At the SevenNet-0 (machine-learned potential) level, intermetallic Ru5Co (Pmmm) shows a formation energy from the elements of 0.08 eV/atom.